Task: estimate the r²SCAN result for an O atom (bonded to 3 Ga; 2.77 Å from the defect) at an O vacancy holding one H (charge -1; as H on metal; the missing O was bonded to 1 In and 2 Ga; nearest metals Ga at 1.7 Å, In at 1.9 Å, Ga at 2.1 Å, Ga at 3.1 Å and Ga at 3.6 Å) in a-InGaO (In:Ga = 1:5) (remark: such values missed their lab check; a learned potential made the glass; metals trap two of the electrons, and in HSE06 such forms are almost never as stable as charge +1).
Answer: quadrupole coupling C_Q of ¹⁷O 6.07 MHz and field-gradient asymmetry η 0.17

Q: What does LAK on r2SCAN geometries give for an O atom (bonded to 3 In at 2.15 Å) in a-InGaO (In:Ga = 1:1) (non-defective cell, melt-quench realization 6) (remark: such values missed their lab check; a learned potential made the glass)?
A: The quadrupole coupling C_Q of ¹⁷O is 2.36 MHz.